Calculated properties

Task: estimate the r2SCAN result for the (011) facet of As$_2$Ca$_2$Cd in Cmc2$_1$, #36 (remark: may be polar).
Answer: surface energy σ 0.80 J m⁻²

Task: estimate the r2SCAN result for N$_4$Ti$_2$Y$_3$ in C2/m, #12.
Answer: theoretical bandgap energy 0.00 eV